First-principles data

compound & space group & case & method & result \\
\hline
Mg2Zr2PdPtIn2 & P-4m2, #115 & - & r2SCAN meta-GGA & density 8.235 g cm⁻³; mean nearest-neighbour (NN) spacing 2.911 angstrom; length of lattice vector a 4.783 angstrom; c-axis length 6.718 angstrom; average distance from the Pt site to its 8 nearest neighbors 2.917 angstrom \\
Hf2MnCo3 & R-3m & -0.5% biaxial strain in the (0001) plane & HSE06 hybrid DFT & computed E_g 0.00 eV \\
SrMoS3 & Pm-3m & - & DFT-LDA & DOS within ~0.2 eV of E_F 0.494 states/eV per atom \\
Fe13Ge3 & Pm-3m, #221 & +3% strain applied along the [111] axis & HSE12s & magnetization M 2.37 μB per atom \\